Simulation summary

compound & case & functional & remark & result \\
\hline
bare ruthenium(0001) & reaction Hf(NMe2)4 → C8H23HfN4* + H* (by C-H scission; Hf(NMe2)4 = tetrakis(dimethylamido)hafnium) at a full inhibitor layer of diethyl sulfide (bound by Et2S → C2H5S* + C2H5*; 2.5 per nm²), less one molecule per cell,, 1.57 nm² cell & r2SCAN+rVV10 & the inhibitors move aside, over an unknown barrier & reacting C–H bond distance at the saddle point 1.56 Å; reacting H–Ru bond distance at the saddle point 2.12 Å; reacting C–Ru bond distance at the saddle point 2.37 Å \\
bare W(110) & reaction Hf(NEtMe)4 → C12H31HfN4* + H* (by C-H scission; Hf(NEtMe)4 = tetrakis(ethylmethylamido)hafnium) at a full inhibitor layer of ethanol (bound by EtOH → C2H5O* + ½ H2; 6.7 per nm²), less one molecule per cell,, 1.48 nm² cell & r2SCAN+rVV10 & the reference layer relaxed to a lower form & reacting C–H bond distance at the saddle point 1.59 Å; reacting H–W bond distance at the saddle point 2.08 Å; reacting C–W bond distance at the saddle point 2.49 Å \\
bare copper(111) & reaction HfCp(NMe2)3 → C11H22HfN3* + H* (by C-H scission; HfCp(NMe2)3 = (cyclopentadienyl)tris(dimethylamido)hafnium) at a full inhibitor layer of butyl(dimethylamino)dimethylsilane (bound by SiMe2(nBu)(NMe2) → SiC8H20N* + ½ H2; 1.3 per nm²), less one molecule per cell,, 1.48 nm² cell & r2SCAN+rVV10 & - & reacting C–H bond distance at the saddle point 1.77 Å; reacting H–Cu bond distance at the saddle point 1.83 Å; reacting C–Cu bond distance at the saddle point 3.19 Å \\